[ωB97M-V//r2SCAN+rVV10] amorphous InGaZnO₄ surface with 6.9 OH nm⁻², etch step *In + *OH + HF(g) + H2O(g) → *In-F + H2O(g) + H2O(g) (HF turning OH into H2O, with H2O as the proton's relay, with its F going to In), cell area 1.16 nm² (remark: not checked against measurements; a barrierless path may exist; a higher saddle may lie on the way; one patch of a glass that a learned potential made; the saddle covers only a later part of the step; the saddle covers only part of the step; the surface is metastable, as it has a lower form): reverse barrier (from the adsorbed products) = 0.22 eV
[r2SCAN+rVV10] free-standing (001) slab of polar orthorhombic (Pca21) HfO₂ with 6 cation layers, polar axis c, 1×2 cell, with 2 × (OH⁻ added on the positive face and H⁺ added on the negative face), doped with 1 Nb for Hf and 1 N for O per 52 Å² cell, dopants in the outermost cation layer at the polarization's positive face (remark: not checked against measurements; includes a lasting rearrangement of the host; sensitive to the arrangement of H; the k-mesh can miss a band edge): ionisation energy (polarization's positive face) = 6.41 eV, ionisation energy (polarization's negative face) = 5.90 eV, electron affinity (polarization's positive face) = 2.69 eV, electron affinity (polarization's negative face) = 2.17 eV, calculated band gap (counting any surface states) = 3.7 eV
[HSE06-D3(BJ)//r2SCAN+rVV10] a-Ta₂O₅ with a surface OH coverage of 4.7 per nm², reaction [C2H5O]* + MoO2Cl2 → Cl* + [C2H5O]MoO2Cl at a full inhibitor layer of ethanol (bound by EtOH + OH* → C2H5O* + H2O; 4.7 per nm²), supercell area of 1.27 nm² (remark: not checked against measurements; from a constrained structure, not a true saddle; one patch of a glass that a learned potential made; the products lie above the transition state; the slab has a lower form): transition-state energy (relative to the separated reactants) = -0.61 eV
[BEEF-vdW on rev-vdW-DF2 geometries] unmodified ZrO₂(1̄11) in the monoclinic phase, ordered monolayer of the phosphonic acid C4H11O3P (R-PO(OH)2 → RPO3H* + H*, R = butyl, H* on a surface anion), 2.25 molecules/nm², 1 per cell (remark: not checked against measurements; protons moved, so the layer isn't quite the equation's product): reaction energy per molecule (from the uncoated surface and the gas, negative if favourable) = -3.07 eV
[LAK on r2SCAN geometries] amorphous InZnO_x (In/Zn = 5/1), O atom (bonded to 3 In; 1.34 Å from the defect) at interstitial H (charge -1; as a hydroxyl; nearest metals In at 2.7 Å, In at 2.8 Å, In at 2.8 Å, In at 2.8 Å and In at 2.9 Å) (remark: such values missed their lab check; a learned potential made the glass; metals trap two of the electrons, and in HSE06 such forms are almost never as stable as charge +1; includes a lasting rearrangement of the glass; the sign means little, as η is near 1): quadrupole coupling C_Q of ¹⁷O = -1.22 MHz
[scalar-relativistic r2SCAN] an isolated pair of neutral Rb and Sr atoms, lowest electronic state found, relative to the separate atoms (remark: not checked against measurements): interaction energy (1.3 Å apart) = 71.04 eV, interaction energy (1.4 Å apart) = 50.78 eV, interaction energy (1.5 Å apart) = 36.68 eV, interaction energy (1.6 Å apart) = 26.76 eV, interaction energy (1.8 Å apart) = 14.63 eV, interaction energy (2 Å apart) = 8.335 eV
[ωB97X-D3(BJ)] gaseous InCpCl2, name: dichloro(cyclopentadienyl)indium: shortest In-C distance (center to ligand) = 2.286 Å, longest In-C distance (center to ligand) = 3.207 Å, shortest In-Cl distance (center to ligand) = 2.295 Å, longest In-Cl distance (center to ligand) = 2.316 Å, Cl-In-Cl angle = 117 degrees, smallest Cl-In-Cp angle = 102 degrees
[r2SCAN+rVV10] bare Ru(0001), H2O adsorbed on a full inhibitor layer of butylphosphonic acid (bound by BuPO3H2 → PC4H10O3* + ½ H2; 5.7 per nm²), 1.57 nm² cell (remark: includes a rearrangement of the surface): change in the cell's dipole moment on adsorption (positive if its positive end points outward) = -0.02 e Å, change in work function on adsorption = 0.03 eV, zero-point correction to the adsorption energy = 0.12 eV, harmonic entropy of adsorption (250 °C, 1 bar) = -176 J/(mol K)